Simulation summary

| Formula | Symmetry | Case | Method | Remark | Result |
|---|---|---|---|---|---|
| Ti2Cr | I4/mmm, tetragonal | +1.5% (001) biaxial strain | TASK | - | DOS near EF (about ±0.2 eV) 1.462 states/eV per atom; Fermi velocity averaged over the Fermi surface 2.712 10⁵ m/s |
| Li2PbSi | F-43m, cubic | - | vdW-DF-cx | - | DOS near EF (about ±0.2 eV) 0.358 states/eV per atom; Fermi velocity averaged over the Fermi surface 5.960 10⁵ m/s; elastic tensor component C11 20.90 GPa; elastic tensor component C12 45.83 GPa; elastic tensor component C44 -1.24 GPa |
| ZrTaPt8 | Cmmm, orthorhombic | - | r2SCAN meta-GGA | - | DOS near EF (about ±0.2 eV) 0.959 states/eV per atom |
| TaSn | I4/mmm, tetragonal | - | DFT-LDA | - | DOS near EF (about ±0.2 eV) 0.795 states/eV per atom; Fermi velocity averaged over the Fermi surface 3.902 10⁵ m/s |
| CsRbNbCl4Br2 | I-4m2, tetragonal | under uniaxial strain of -3% in the [001] direction | r²SCAN-L | - | DOS near EF (about ±0.2 eV) 1.276 states/eV per atom |
| Pt2Co5Ni3 | P3m1 | at 5 GPa | DFT (PBEsol) | - | DOS near EF (about ±0.2 eV) 1.048 states/eV per atom; near-EF spin polarization -68.28 %; max. atomic spin moment ms 1.815 Bohr magnetons |
| Sr2AuZn | P21/m | +0.75% biaxial strain in the (001) plane | BEEF-vdW | - | DOS near EF (about ±0.2 eV) 0.681 states/eV per atom |
| Co2NiAl3 | P4/mmm, tetragonal | - | r2SCAN meta-GGA | - | DOS near EF (about ±0.2 eV) 0.548 states/eV per atom |
| AuSnSb | F-43m, cubic | - | TASK | doubtful | DOS near EF (about ±0.2 eV) 0.264 states/eV per atom |
| Zr2Ni2Cu | C2/c, monoclinic | - | r²SCAN+rVV10 | - | DOS near EF (about ±0.2 eV) 0.786 states/eV per atom |
| AuInTeSe | P4mm, tetragonal | - | rev-vdW-DF2 | - | DOS near EF (about ±0.2 eV) 0.415 states/eV per atom |
| 2H-WSSe | - | - | TASK | - | DOS near EF (about ±0.2 eV) 0.356 states/eV per atom |
| Co2AuAl4 | Imm2 | - | r2SCAN meta-GGA | - | DOS near EF (about ±0.2 eV) 0.453 states/eV per atom; G_Hill 53.66 GPa; Young's modulus (Voigt–Reuss–Hill average) 143.5 GPa; ν_VRH 0.337; longitudinal sound velocity vl (polycrystalline) 5.428 km s⁻¹; polycrystalline shear wave velocity 2.690 km s⁻¹ |
| YNiAu4 | F-43m | on the lattice of YPdAu4 | HSE06 hybrid DFT | - | DOS near EF (about ±0.2 eV) 0.541 states/eV per atom |
| MnCoFe2 | P4/mmm | +1.5% uniaxial strain along [001] | DFT (PBEsol) | - | DOS near EF (about ±0.2 eV) 1.138 states/eV per atom; Fermi velocity averaged over the Fermi surface 2.127 10⁵ m/s; near-EF spin polarization 4.67 %; max. atomic spin moment ms 2.267 Bohr magnetons; MAE (positive for easy axis) 0.030 meV per atom; magnetocrystalline anisotropy energy density (positive for an easy axis) 0.444 MJ/m³ |
| SrAu2Ga2 | P4/nmm, tetragonal | P = 1 GPa | HSEsol+SOC | - | DOS near EF (about ±0.2 eV) 0.348 states/eV per atom |
| Ta2WS4Te2 | P3m1 | - | DFT-LDA | - | DOS near EF (about ±0.2 eV) 0.733 states/eV per atom |
| Y2FePt3Si4 | P-4m2, tetragonal | - | vdW-DF-C09 | - | DOS near EF (about ±0.2 eV) 0.423 states/eV per atom |
| NbMo | Cmmm, orthorhombic | - | vdW-DF-cx | - | DOS near EF (about ±0.2 eV) 0.623 states/eV per atom; Fermi velocity averaged over the Fermi surface 7.628 10⁵ m/s |
| La2RhIn4Ge2 | I4/mmm, tetragonal | - | r²SCAN+D3(BJ)+SOC | - | DOS near EF (about ±0.2 eV) 0.396 states/eV per atom |
| Si4CSn3 | Pmm2, orthorhombic | -2% (001) biaxial strain | SCAN | - | DOS near EF (about ±0.2 eV) 0.123 states/eV per atom |
| Ti2Pb | Cmcm, orthorhombic | - | DFT (PBEsol) | - | DOS near EF (about ±0.2 eV) 1.171 states/eV per atom |
| SrCaP4 | C2, monoclinic | P = 1 GPa | HSE12 | doubtful: the k-mesh, or the interpolation on it, may be too coarse | DOS near EF (about ±0.2 eV) 0.143 states/eV per atom |
| Pt4Cu3Al | I4/mmm, tetragonal | - | r2SCAN meta-GGA | - | DOS near EF (about ±0.2 eV) 0.375 states/eV per atom; G_Hill 65.20 GPa; Young's modulus (Voigt–Reuss–Hill average) 177.6 GPa; elastic tensor component C11 299.4 GPa; elastic tensor component C12 162.7 GPa; elastic tensor component C13 198.6 GPa |
| molybdenum | Im-3m, cubic | -0.75% (111) biaxial strain | r²SCAN-L | - | DOS near EF (about ±0.2 eV) 0.616 states/eV per atom; Fermi velocity averaged over the Fermi surface 7.884 10⁵ m/s; strain energy per atom 2.514 meV per atom; average of the two in-plane principal stresses (tension taken as positive) -3.285 GPa |
| gamma''-NbNi3 | I4/mmm, tetragonal | - | AM05 | - | DOS near EF (about ±0.2 eV) 0.420 states/eV per atom; Fermi velocity averaged over the Fermi surface 4.014 10⁵ m/s |
| Si3Sn | Fm-3m, cubic | - | HSE06 hybrid DFT | - | DOS near EF (about ±0.2 eV) 0.558 states/eV per atom; Fermi velocity averaged over the Fermi surface 12.10 10⁵ m/s |
| BaPbCoGe2 | I4mm, tetragonal | lattice fixed to that of BaPbRhGe2 | vdW-DF2 | - | DOS near EF (about ±0.2 eV) 0.822 states/eV per atom |
| Hf5RhNi4 | P4/mmm, tetragonal | - | DFT (PBEsol) | - | DOS near EF (about ±0.2 eV) 0.866 states/eV per atom |
| CoPtPdSi3 | P4mm | - | DFT (PBEsol) | - | DOS near EF (about ±0.2 eV) 0.522 states/eV per atom |
| BaPbGe2O6 | Fm-3m, cubic | lattice fixed to that of SrPbGe2O6 | MS2 | - | DOS near EF (about ±0.2 eV) 0.070 states/eV per atom |
| beta1-trinickel silicide | - | -2% (110) biaxial strain | DFT-LDA | - | DOS near EF (about ±0.2 eV) 0.503 states/eV per atom; Fermi velocity averaged over the Fermi surface 1.593 10⁵ m/s; strain energy per atom 12.54 meV per atom; average of the two in-plane principal stresses (tension taken as positive) -10.02 GPa |